First-principles data

Formula; Space group; System; Method; Remark; Mean Bader charge on 4 Cd atoms at 4.9 Å from the defect centre [e]; net atomic charge from Bader analysis for one Te atom 5.5 Å from the center of the defect [e]
zinc-blende CdTe; F-43m; In on Cd's site next to a vacancy of Te, charge -1; r2SCAN; the vacancy's electrons may be shared out unevenly; 0.59; -0.60